At the MS-B86bl level, the (010) surface of CeIrSb (Pnma) (9.1 Å film) (remark: doubtful: it includes the strain energy of another functional's geometry) shows a specific surface energy of 1.14 J/m2. According to DFT-PBEsol, a MnAg3S4(100) slab (I-42m, No. 121) (8.4 Å thick layer) has a specific surface energy of 0.43 J/m2. At the DFT-r2SCAN level, a UBiTe(101) slab (P4/nmm, No. 129) (7.8 Å thick layer) (remark: doubtful: it includes the strain energy of another functional's geometry) shows a specific surface energy of 0.53 J/m2. At the BLYP level, a FePd2Au(110) slab (P4/mmm, No. 123) (3.9 Å thick layer) (remark: doubtful: it includes the strain energy of another functional's geometry) shows a specific surface energy of 1.04 J/m2. According to DFT-HSE06, a PdGeBi(100) slab (C2/m, No. 12) (4.4 Å thick layer) (remark: doubtful: it includes the strain energy of another functional's geometry) has a specific surface energy of 0.43 J/m2. At the BEEF-vdW level, the (100) surface of Mg4LaIr2 (P42/mnm) (4.2 Å film) (remark: doubtful: it includes the strain energy of another functional's geometry) shows a specific surface energy of 1.15 J/m2. At the DFT-PBEsol level, a La3Ta2N6(101) slab (I4/mmm, No. 139) (11.9 Å thick layer) shows a specific surface energy of 1.35 J/m2. According to DFT-r2SCAN, a CsCl-type VRu(110) slab (8.4 Å thick layer) has a specific surface energy of 2.45 J/m2. At the HSE12 level, a BaYPt2(110) slab (P4/mmm, No. 123) (5.0 Å thick layer) (remark: doubtful: it includes the strain energy of another functional's geometry) shows a specific surface energy of 0.66 J/m2. According to SevenNet-l3i5 (machine-learned potential), a TiCoSi4(11-20) slab (R-3m, No. 166) (3.6 Å thick layer) has a specific surface energy of 1.57 J/m2. According to DFT-HSE06, a Mn4Al3(001) slab (I4/mmm, No. 139) (10.4 Å thick layer) (remark: doubtful: it includes the strain energy of another functional's geometry) has a specific surface energy of 1.29 J/m2. At the HISS level, a TiNb10(001) slab (C2/m, No. 12) (12.3 Å thick layer) (remark: doubtful: it includes the strain energy of another functional's geometry) shows a specific surface energy of 2.72 J/m2. At the DFT-PBEsol level, a NiAs-type palladium monotelluride(10-10) slab (7.2 Å thick layer) shows a specific surface energy of 0.52 J/m2. At the DFT-r2SCAN level, the (100) surface of YGeS (P4/nmm) (11.2 Å film) shows a specific surface energy of 1.17 J/m2. According to r²SCAN+SOC, the (001) surface of Ta2Rh2In (I4/mmm) (8.4 Å film) (remark: doubtful: it includes the strain energy of another functional's geometry) has a specific surface energy of 3.84 J/m2. At the DFT-HSE06 level, the (101) surface of FeRh4 (I4/mmm) (7.9 Å film) (remark: not the ground state; doubtful: it includes the strain energy of another functional's geometry) shows a specific surface energy of 2.29 J/m2. At the DFT (LDA) level, an Au8In(100) slab (C2/m, No. 12) (4.3 Å thick layer) (remark: doubtful: it includes the strain energy of another functional's geometry) shows a specific surface energy of 1.72 J/m2. At the DFT-HSE06 level, a Zr2CrN3(010) slab (Immm, No. 71) (9.0 Å thick layer) (remark: doubtful: it includes the strain energy of another functional's geometry) shows a specific surface energy of 1.15 J/m2. At the r²SCAN+SOC level, the (110) surface of AuInSb (F-43m) (4.7 Å film) (remark: doubtful: it includes the strain energy of another functional's geometry) shows a specific surface energy of 0.41 J/m2. At the HSEsol level, a Rb2Cu2HfTe4(110) slab (C2/m, No. 12) (11.9 Å thick layer) (remark: doubtful: it includes the strain energy of another functional's geometry) shows a specific surface energy of 0.30 J/m2. According to PET-OMat-S (machine-learned potential), the (11-20) surface of Mg4Rh2SnGe (P-6m2) (8.8 Å film) has a specific surface energy of 0.93 J/m2. According to DFT-r2SCAN, a WRu2Ga(110) slab (P4/mmm, No. 123) (6.3 Å thick layer) has a specific surface energy of 2.38 J/m2. According to CHGNet 0.3.0 (machine-learned potential), the (100) surface of Fe3Al2 (Fdd2) (4.3 Å film) (remark: doubtful: the cell's symmetry or starting geometry may have kept it from a lower structure) has a specific surface energy of 1.21 J/m2. At the DFT-HSE06 level, a NbPd7(100) slab (I4/mmm, No. 139) (5.9 Å thick layer) (remark: doubtful: it includes the strain energy of another functional's geometry) shows a specific surface energy of 1.84 J/m2.